Calculated properties

Crystal	Symmetry	Case	Method	Remark	Result
FeCo2Ni	P4/mmm	Zn incorporated on the Ni sublattice (ZnNi), 12.5% Zn doping	DFT-PBE	-	near-Fermi-level density of states (DOS, window half-width ≈ 0.4 eV) 0.940 states/eV per atom; spin polarization near EF -54.29 %; total spin moment per cell 50.86 Bohr magnetons; maximum local spin moment 2.671 Bohr magnetons
CoPd3Si8	Pmmm	-	DFT (LDA)	-	near-Fermi-level density of states (DOS, window half-width ≈ 0.4 eV) 0.267 states/eV per atom
W2MoCrN4	P3m1	neutral Cr on the Mo site (CrMo), 32 atoms/cell	LAK	-	near-Fermi-level density of states (DOS, window half-width ≈ 0.4 eV) 0.373 states/eV per atom; spin polarization near EF -4.80 %; total spin moment per cell 11.85 Bohr magnetons; maximum local spin moment 2.610 Bohr magnetons
Ni3Ga	Pm-3m	Sn substituting for Ga, 1 in 8	DFT-PBE	-	near-Fermi-level density of states (DOS, window half-width ≈ 0.4 eV) 0.901 states/eV per atom; spin polarization near EF -31.26 %; total spin moment per cell 5.576 Bohr magnetons; maximum local spin moment 0.278 Bohr magnetons
TiMo3CN3	P3m1	P substituting for C, 1 in 4	DFT-PBEsol	-	near-Fermi-level density of states (DOS, window half-width ≈ 0.4 eV) 0.370 states/eV per atom
CoNiSi4	R-3m	-	DFT-PBE	-	near-Fermi-level density of states (DOS, window half-width ≈ 0.4 eV) 0.194 states/eV per atom
Ag3Zn3Ge2	Pmm2	neutral vacancy on the Ag sublattice (VAg) (site 1 of 2), 32 atoms/cell	DFT-PBE	doubtful	near-Fermi-level density of states (DOS, window half-width ≈ 0.4 eV) 0.298 states/eV per atom
ullmannite-type PdSbTe	-	Pt incorporated on the Pd sublattice (PtPd), substitution level 1/8	DFT (r2SCAN)	-	near-Fermi-level density of states (DOS, window half-width ≈ 0.4 eV) 0.426 states/eV per atom
Si6C5Ge	Pmm2	In incorporated on the Si sublattice (InSi) (site 1 of 4), substitution level 1/24	DFT (r2SCAN)	-	near-Fermi-level density of states (DOS, window half-width ≈ 0.4 eV) 0.052 states/eV per atom
NbTi3Si2Ge2	Pmmm	Al incorporated on the Ge sublattice (AlGe), 25% Al doping	DFT-PBEsol	-	near-Fermi-level density of states (DOS, window half-width ≈ 0.4 eV) 0.617 states/eV per atom
Hf3NiSi4	Pm	-	MS2	-	near-Fermi-level density of states (DOS, window half-width ≈ 0.4 eV) 0.466 states/eV per atom
ThAu2Al2	P4/nmm	neutral vacancy on the Th sublattice (VTh), 30 atoms/cell	DFT-PBEsol	-	near-Fermi-level density of states (DOS, window half-width ≈ 0.4 eV) 0.486 states/eV per atom
HfTa2Si6	C222	neutral Ta on the Hf site (TaHf), 36 atoms/cell	DFT (r2SCAN)	-	near-Fermi-level density of states (DOS, window half-width ≈ 0.4 eV) 0.247 states/eV per atom
Mn3Ni2Si	Fd-3m	neutral Si on the Ni site (SiNi), 24 atoms/cell	DFT-PBEsol	-	near-Fermi-level density of states (DOS, window half-width ≈ 0.4 eV) 0.806 states/eV per atom; spin polarization near EF -18.39 %; total spin moment per cell 39.94 Bohr magnetons; maximum local spin moment 3.171 Bohr magnetons
TaWS3Se	P3m1	neutral S-on-Se antisite, 24-atom cell	r2SCAN+rVV10	-	near-Fermi-level density of states (DOS, window half-width ≈ 0.4 eV) 0.334 states/eV per atom
tungsten mononitride (WN)	P63mc	(10-10) facet, 10.0 Å thick film	AM05	doubtful: the cells may differ in a second way, such as a distortion that only some of them made, so their differences needn't come from the stated change	near-Fermi-level density of states (DOS, window half-width ≈ 0.4 eV) 0.602 states/eV per atom